Task: estimate the HSE06 on r²SCAN geometries result for an O atom (bonded to 4 In; 3.37 Å from the defect) at an O vacancy holding two H (charge +2; as one H on metal and a hydroxyl; the missing O was bonded to 3 In and 1 Ga; nearest metals Ga at 1.8 Å, In at 2.2 Å, In at 2.5 Å, In at 2.8 Å and In at 3.6 Å) in amorphous indium gallium zinc oxide with an atomic ratio of In:Ga:Zn = 10:1:1 (remark: such values missed their lab check; a learned potential made the glass; includes a lasting rearrangement of the glass).
Answer: quadrupole coupling C_Q of ¹⁷O 0.53 MHz